When AlMn3V2 (space group Cmmm, #65) is calculated with r²SCAN (remark: doubtful), the length of lattice vector a is 4.244 angstrom, the b lattice parameter is 12.73 angstrom, the lattice constant c is 3.035 angstrom, the ρ_calc is 5.946 g/cc, the ⟨dNN⟩ is 2.588 angstrom and the shortest center-to-vertex distance in the Mn coordination polyhedron is 2.567 angstrom.

When Al4CoPt3 (space group R3, #146) is calculated with r²SCAN, the length of lattice vector a is 6.817 angstrom, the lattice constant c is 8.301 angstrom, the ρ_calc is 11.21 g/cc, the ⟨dNN⟩ is 2.490 angstrom, the shortest center-to-vertex distance in the Pt coordination polyhedron is 2.503 angstrom and the distance from platinum to the furthest atom in its first coordination sphere is 2.994 angstrom.

We ran r²SCAN on Co2Ta3W (space group Fmm2, #42) (-0.75% (001) biaxial strain) and found that its length of lattice vector a is 4.866 angstrom, its b lattice parameter is 8.537 angstrom, its lattice constant c is 8.570 angstrom, its ρ_calc is 15.76 g/cc, its ⟨dNN⟩ is 2.528 angstrom and its shortest center-to-vertex distance in the W coordination polyhedron is 2.571 angstrom.

When CdCsP (space group P-6m2, #187) is calculated with r²SCAN, the length of lattice vector a is 4.430 angstrom, the lattice constant c is 5.784 angstrom, the ρ_calc is 4.667 g/cc and the ⟨dNN⟩ is 2.992 angstrom.

We ran r2SCAN+D3(BJ) on ordered In0.5Ga0.5S0.25Te0.75 (space group P3m1, #156) (-1.5% (0001) biaxial strain) and found that its length of lattice vector a is 4.023 angstrom, its lattice constant c is 17.16 angstrom, its ρ_calc is 5.410 g/cc, its ⟨dNN⟩ is 2.604 angstrom, its shortest center-to-vertex distance in the Ga coordination polyhedron is 2.423 angstrom and its distance from gallium to the furthest atom in its first coordination sphere is 2.652 angstrom.

When AgF6Mn (space group R-3, #148) is calculated with r²SCAN, the length of lattice vector a is 5.036 angstrom, the lattice constant c is 13.91 angstrom, the ρ_calc is 4.512 g/cc and the ⟨dNN⟩ is 1.860 angstrom.

When WPt (space group P-1) is calculated with r²SCAN, the length of lattice vector a is 2.742 angstrom, the b lattice parameter is 4.933 angstrom, the lattice constant c is 5.286 angstrom, the ρ_calc is 20.46 g/cc and the ⟨dNN⟩ is 2.705 angstrom.

We ran GGA-PBEsol on ordered K0.5Na0.5AgC2N2 (space group P2/m, #10) (at 4 gigapascals) and found that its length of lattice vector a is 6.338 angstrom, its b lattice parameter is 3.428 angstrom, its lattice constant c is 8.563 angstrom, its ρ_calc is 3.422 g/cc, its ⟨dNN⟩ is 1.531 angstrom and its shortest center-to-vertex distance in the Ag coordination polyhedron is 2.006 angstrom.